## oxygen vacancy occupied by two hydrogen atoms in low-density amorphous InGaZnO4 (5.24 g/cm³), mean of the values at the individual sites
HSE06 hybrid DFT results
remark: a learned potential made the glass; not checked against measurements
ΔE‡ of the lowest-barrier H hop among metals, defect charge 0: 0.77 eV
min. single-hop barrier (2 metal-bound H → 1 metal-bound H + OH, charge 0): 1.70 eV
lowest single-hop energy barrier to association of two cation-bound H atoms into H2 at net charge 0: 1.40 eV